Task: estimate the DFT (PBEsol) result for Mg₆PdSb in Amm2.
Answer: mean atomic volume 20.6 A^3/atom